- pristine TiN(100), reaction Hhfac → hfac* + H* (by O-H scission, with the H going to the surface's N; Hhfac = hexafluoroacetylacetone (enol)), in-plane cell area 1.16 nm²: r²SCAN+rVV10 d(H–N) of the new bond in the product 1.03 angstrom